According to r2SCAN with HSE06 band edges, an In dopant on a Cd site in ordered Mg₀.₁₂₅Cd₀.₈₇₅O (P3m1) (1b site (1/3, 2/3, 0.49), under the growth conditions most favorable for the defect) (remark: Its formation energy is below zero at every Fermi level, so either the crystal takes up this defect in bulk, or a competing phase that would limit it isn't listed) has a formation energy with Fermi level at valence band top (charge +1) of -2.33 eV and a formation energy with Fermi level at valence band top (charge 0) of -0.89 eV.
At the r2SCAN with HSE06 band edges level, a vacant Si site in akimotoite (magnesium metasilicate) (growth conditions most conducive to defect formation) (remark: further charges may be stable) shows a formation energy with Fermi level at valence band top (charge 0) of 7.27 eV, a formation energy with Fermi level at valence band top (charge -3) of 15.56 eV and a formation energy with Fermi level at valence band top (charge -4) of 20.64 eV.